First-principles data

* cubic CaFeAl3 [Pm-3m]: r2SCAN with spin–orbit coupling local orbital moment on Fe for spin quantisation along the a axis 0.011 Bohr magnetons
* orthorhombic Ra2CdAs2 [Cmc21]: r2SCAN+rVV10 EFG tensor eigenvalue V_zz for Cd -5.76 ×10²¹ V/m², Cd-site field-gradient asymmetry parameter 0.74